Simulation summary

BiTaTe2Se2, sheet
functional: GGA-PBEsol
workfunction: 5.12 eV

TiWO5 (I4mm, No. 107)
functional: LDA+U
calculated bandgap energy: 0.74 eV

Sn2GeSiO8 (P2/m)
functional: HSE06@PBE
calculated direct gap E_g,dir: 3.304 eV

SrMgHfTiO6 (Pmmm, No. 47)
functional: GGA-PBEsol
remark: doubtful: it includes the strain energy of another functional's geometry
ΔH_f: -2.93 eV/atom

Ge2ZrTiO6 (Fm-3m, No. 225)
functional: DFT-LDA
calculated direct gap E_g,dir: 1.746 eV

GdCrB3C (Pbam)
functional: PBE+U
atomic volume: 9.6 Å3/atom

Mo4S3Se5 (P3m1)
functional: GFN1-xTB (tight binding)
remark: doubtful: it relaxed to a cell whose proportions differ from the given one's by over 8%
atomic volume: 19.3 Å3/atom

YLaAl2O6 (P-3m1, No. 164)
functional: HSE06@PBE
calculated direct gap E_g,dir: 5.287 eV